DFT results

When the Fe(001)/P4mm-BaTiO3(001)/Fe(001) junction in short circuit (16 cation planes thick, ending in TiO2 below and BaO above, bcc Fe strained to fit the film, abrupt single-domain model) is calculated with r²SCAN+rVV10 (remark: not checked against measurements), the lower principal epitaxial strain of the electrode on the film (tensile positive) is -1.9 % and the principal strain ε_max of the electrode constrained to the film lattice (negative if compressive) is -1.9 %.